inverse Heusler Fe2RhGe, (110) facet / r2SCAN meta-GGA / γ_surf: 1.70 J/m2
Ba2 Bi1 Sb1 Sr2 Te1 (I2_12_12_1, orthorhombic), light: sun, lifetime: 1, gap: HSE06, bands: semilocal / AMSET (on r2SCAN's bands) / electron mobility in the cell: 13.5 cm2/V·s / hole mobility in the cell: 52.6 cm2/V·s
Cu1 In2 O4 W1 (P-1, triclinic) / r2SCAN meta-GGA / ρ_calc: 7.15 g/cc / ΔE vs. competing phases: 61 meV/atom / cohesive energy E_c: 5.02 eV/atom / density of states at the Fermi level: 0.09 per eV per atom
ordered Mg0.5Zn0.5Mn (F-43m, cubic) / r2SCAN meta-GGA / shear modulus: 43 GPa / Young's modulus E: 107 GPa